Calculated properties

At the PBEsol level, AgAlGeO4 (I-4) (remark: doubtful) shows a hole mass (harmonic mean over directions) of 3.365 m_e.
At the r²SCAN+D3(BJ) level, Sn3SSe5 (R3) shows a hole mass (harmonic mean over directions) of 0.966 m_e.